DFT results

Formula & Symmetry & Functional & Diffusion Monte Carlo correction to the cohesive energy [eV/atom] \\
\hline
SrCa$_2$MgSi$_2$O$_8$ & P-3, no. 147 & diffusion Monte Carlo on cohesion (with LDA's fixed nodes, against r2SCAN) & -0.08 \\
benitoite-type KCaP$_3$O$_9$ & - & diffusion Monte Carlo on cohesion (with LDA's fixed nodes, against r2SCAN) & -0.05 \\
AlSI & P2$_1$/m, no. 11 & diffusion Monte Carlo on cohesion (with LDA's fixed nodes, against r2SCAN) & 0.06 \\
ZrOTe & P4/nmm, no. 129 & diffusion Monte Carlo on cohesion (with LDA's fixed nodes, against r2SCAN+rVV10) & -0.04 \\
Na$_3$Mg$_2$SbS$_6$ & C2/m, no. 12 & diffusion Monte Carlo on cohesion (with LDA's fixed nodes, against r2SCAN+rVV10) & -0.12 \\
Ca3PI3 & I4132 & diffusion Monte Carlo on cohesion (with LDA's fixed nodes, against r2SCAN) & -0.05 \\
gugiaite (Ca$_2$BeSi$_2$O$_7$) & - & diffusion Monte Carlo on cohesion (with LDA's fixed nodes, against r2SCAN) & -0.03 \\
MgSb$_2$Se$_4$ & Cmc2$_1$, no. 36 & diffusion Monte Carlo on cohesion (with LDA's fixed nodes, against r2SCAN+rVV10) & -0.20 \\
AsSe2 & C2 & diffusion Monte Carlo on cohesion (with LDA's fixed nodes, against r2SCAN+rVV10) & -0.23 \\
SrC4H4O6·H2O & P21 & diffusion Monte Carlo on cohesion (with LDA's fixed nodes, against r2SCAN+rVV10) & -0.08 \\
Mg$_2$BN$_2$Br & C2/c, no. 15 & diffusion Monte Carlo on cohesion (with LDA's fixed nodes, against r2SCAN) & -0.06 \\
Ca(SH)$_2$ & P-3m1, no. 164 & diffusion Monte Carlo on cohesion (with LDA's fixed nodes, against r2SCAN) & -0.03 \\
NH$_3$ & P2$_1$3, no. 198 & diffusion Monte Carlo on cohesion (with LDA's fixed nodes, against r2SCAN+rVV10) & 0.00 \\
CdBeSi$_2$N$_4$ & I-4, no. 82 & diffusion Monte Carlo on cohesion (with LDA's fixed nodes, against r2SCAN) & -0.01 \\
Al$_{17}$O$_{21}$N$_3$ & P1, no. 1 & diffusion Monte Carlo on cohesion (with LDA's fixed nodes, against r2SCAN) & -0.03 \\
CsBrF6 & R-3 & diffusion Monte Carlo on cohesion (with LDA's fixed nodes, against r2SCAN) & -0.20 \\